DFT results

Within GGA-PBEsol, CoSi (No. 123) is found to have a calculated VBM–CBM gap of 0.00 eV.
In experiments on BiTaO4 (phase not stated), the band gap is 2.7 eV. BiTaO₄ (No. 65) was studied in GW (G0W0 from PBE), where its calculated VBM–CBM gap equals 2.56 eV.
TaNb2P3 (Fdd2) (+1.5% shear strain between [010] and [001]) was studied in GGA-PBEsol, where its calculated VBM–CBM gap equals 0.00 eV.
Within HSE03, a sheet of CoIrCl6 (+2.25% biaxial strain in its plane) is found to have a calculated VBM–CBM gap of 2.13 eV.
Within DFT-LDA, SrCaO₂ (No. 166) (+2.4% uniaxial strain along [0001], other dimensions held) is found to have a calculated VBM–CBM gap of 3.21 eV.
GaB3N2P2 (Cm) (-1% biaxial strain in the (001) plane) was studied in PBE+D3(BJ), where its calculated VBM–CBM gap equals 0.00 eV.
GaBNSb (No. 187) was studied in LDA (VWN), where its calculated VBM–CBM gap equals 0.00 eV.
Within HSE06@PBE, YGaAlN₃ (No. 8) is found to have a calculated VBM–CBM gap of 3.73 eV.